Computed values

PBEsol on HSE06 geometries run on monoclinic HfO2, Os_Hf center, charge +3, spin 1/2, about C1 symmetry, nucleus: O with 1 Os at 1.95 Å and 3 Hf at 2.23 to 2.37 Å, 1.95 Å from the atom with the most spin finished: isotropic hyperfine parameter a for ¹⁷O = -1.63 MHz, electron–nuclear dipolar coupling constant T for ¹⁷O (A∥ = A_iso + 2T) = -8.50 MHz, quadrupolar coupling constant χ of oxygen-17 = -5.44 MHz, atomic spin population (Voronoi partitioning) = 0.050 electrons
HSE06 run on C-type Y2O3, Ge_Y–O_i complex, charge 0, spin 1/2, on the Y site with 6 O at a mean 2.28 Å, about C1 symmetry, nucleus: O with 3 Y at 2.17 to 2.44 Å and 1 O at 2.19 Å, part of the defect and with the most spin (remark: this charge is never the stable one) finished: isotropic hyperfine parameter a for ¹⁷O = -47.1 MHz, electron–nuclear dipolar coupling constant T for ¹⁷O (A∥ = A_iso + 2T) = -121 MHz, quadrupolar coupling constant χ of oxygen-17 = -12.6 MHz, electric field gradient asymmetry parameter = 0.15, atomic spin population (Voronoi partitioning) = 0.768 electrons, Ns↑ − Ns↓ in the atom's PAW sphere = 0.011 electrons
r2SCAN on HSE06 geometries run on tetragonal SrTiO3, Mo_Ti center, charge 0, spin 1, about C4h symmetry, nucleus: O with 1 Ti at 1.88 Å, 1 Mo at 2.02 Å and 4 Sr at 2.78 to 2.80 Å, 2.02 Å from the atom with the most spin, mean of 2 alike (remark: some of the distortion may be the host's own; in a test radical the isotropic part was over 25% off the all-electron value) finished: isotropic hyperfine parameter a for ¹⁷O = 0.56 MHz, electron–nuclear dipolar coupling constant T for ¹⁷O (A∥ = A_iso + 2T) = 0.65 MHz
PBEsol on HSE06 geometries run on bixbyite In2O3 (space group Ia-3, #206), Zn_In–F_i complex, charge -1, spin 1/2, on the In site with 6 O at a mean 2.18 Å, about C1 symmetry, nucleus: O with 3 In at 2.11 to 2.17 Å and 1 Zn at 2.28 Å, 2.63 Å from the atom with the most spin finished: isotropic hyperfine parameter a for ¹⁷O = -16.5 MHz, electron–nuclear dipolar coupling constant T for ¹⁷O (A∥ = A_iso + 2T) = -23.1 MHz, atomic spin population (Voronoi partitioning) = 0.147 electrons
r2SCAN on HSE06 geometries run on hafnon (HfSiO4), Ti_Hf–V_O complex, charge +1, spin 1/2, about Cs symmetry, nucleus: O with 1 Si at 1.62 Å, 1 Hf at 2.09 Å and 1 Ti at 2.16 Å, 2.16 Å from the atom with the most spin, mean of 2 alike (remark: in a test radical the isotropic part was over 25% off the all-electron value) finished: isotropic hyperfine parameter a for ¹⁷O = 0.09 MHz, electron–nuclear dipolar coupling constant T for ¹⁷O (A∥ = A_iso + 2T) = -1.67 MHz
PBEsol on HSE06 geometries run on θ-Al2O3 (space group C2/m), Hf on Al's site next to interstitial H, charge +1, spin 1/2, on the Al site with 6 O at a mean 1.93 Å, about Cs symmetry, nucleus: O with 2 Al at 1.77 to 1.82 Å and 1 Hf at 2.02 Å, 2.4 Å from the atom with the most spin, mean of 2 alike (remark: this charge is never the stable one) finished: isotropic hyperfine parameter a for ¹⁷O = -39.0 MHz, electron–nuclear dipolar coupling constant T for ¹⁷O (A∥ = A_iso + 2T) = -9.59 MHz, quadrupolar coupling constant χ of oxygen-17 = -1.66 MHz, atomic spin population (Voronoi partitioning) = 0.067 electrons
HSE06 run on rutile TiO2 (space group P42/mnm), Mo on Ti's site, charge 0, spin 1, about C2h symmetry, nucleus: O with 2 Ti at 1.96 to 1.97 Å and 1 Mo at 1.99 Å, 1.99 Å from the atom with the most spin, mean of 2 alike finished: isotropic hyperfine parameter a for ¹⁷O = 3.10 MHz, electron–nuclear dipolar coupling constant T for ¹⁷O (A∥ = A_iso + 2T) = -1.88 MHz, quadrupolar coupling constant χ of oxygen-17 = 1.83 MHz, electric field gradient asymmetry parameter = 0.87, atomic spin population (Voronoi partitioning) = 0.030 electrons, Ns↑ − Ns↓ in the atom's PAW sphere = -0.001 electrons
r2SCAN on HSE06 geometries run on rutile GeO2 (space group P4_2/mnm, #136), vanadium substitutional on germanium, charge -1, spin 1, about D2h symmetry, nucleus: O with 2 Ge at 1.84 to 1.85 Å and 1 V at 1.97 Å, 1.97 Å from the atom with the most spin, mean of 4 alike (remark: in a test radical the isotropic part was over 25% off the all-electron value) finished: isotropic hyperfine parameter a for ¹⁷O = 1.33 MHz, electron–nuclear dipolar coupling constant T for ¹⁷O (A∥ = A_iso + 2T) = -0.89 MHz